First-principles data

An O atom (in C2H8HfInO3; bonded to Hf and In; accepting an H bond from O) of the adsorbed product of the step Hf-O-H* + InMe3 → Hf-O-InMe2* + CH4 (earlier: HfCl4 binds at O-H and loses Cl as HCl, then H2O replaces the grafted group's Cl with OH, releasing HCl (three times)) on α-cristobalite SiO2(101) with 4.9 Q³ silanols/nm² (at a coverage of 0.61/nm²) was studied in HSE06 ΔSCF on r2SCAN+rVV10 geometries (remark: its lab check passed, but had no case like this; the product may have lower forms), where its O 1s core-electron binding energy (CEBE) from the adsorbate-free substrate's vacuum level on a scale anchored to one measured line equals 535.48 eV and its O 1s relative binding energy (substrate line set to zero) equals -2.47 eV.